β-silicon nitride (space group P6₃/m, hexagonal), Si(N)–Ti(Si), charge 0, spin 1/2, on the N site with 3 Si at a mean 1.73 Å, about Cs symmetry, nucleus: Si with 4 N at 1.71 to 1.75 Å, 3.48 Å from the atom with the most spin, mean of 2 alike
functional: DD-PBE0 on HSE06 geometries
spin-up minus spin-down electron count in the atom's Voronoi cell: 0.003 electrons

bare Mo(110), ordered monolayer of the alcohol C4H10O (R-OH → RO* + ½ H2, R = butyl), 4.77 molecules per nm², 1 per cell
functional: BEEF-vdW on rev-vdW-DF2 geometries
remark: not checked against measurements
reaction energy per molecule relative to the uncoated surface and gas-phase molecules (negative = favorable): -1.52 eV
work function Φ of the uncoated substrate: 4.79 eV